DFT results

Compound  Symmetry  System  Method  Remark  Defect formation enthalpy ΔH_f [eV]
selenium  P212121, orthorhombic  neutral vacancy (site 4 of 4), supercell size: 32 atoms, reference: pure elements  DFT (PBEsol)  doubtful: it includes the strain energy of another functional's geometry  0.2
Pd3Pb2Te2  Pmmn, orthorhombic  neutral interstitial B, supercell size: 28 atoms, reference: pure elements  SevenNet-l3i5 (machine-learned potential)  -  1.0
MgIrCu2  P4/mmm, tetragonal  neutral interstitial O, supercell size: 32 atoms, reference: pure elements  MACE-MPA-0 (machine-learned potential)  -  -0.6
Hf2ZrCo4Si4  Immm, orthorhombic  neutral antisite Si on the Co sublattice, supercell size: 33 atoms, reference: pure elements  vdW-DF-cx  doubtful: it includes the strain energy of another functional's geometry  0.6